Calculated properties

Q: What does PBEsol ΔSCF on r²SCAN+rVV10 geometries give for a surface Al atom (bonded to 3 O, and to O of the adsorbate; 0.5 Å above the adsorbate-free surface's top heavy atom) beside intact adsorbed hexafluoroacetylacetone (enol) on bare alpha-Al2O3 (0001) (at a coverage of 0.73/nm²) (remark: its lab check passed, but had no case like this; at best metastable, as a reacted form is lower; a bond of the surface opens)?
A: The Al 2p3/2 core-level shift with respect to the substrate line is 0.40 eV.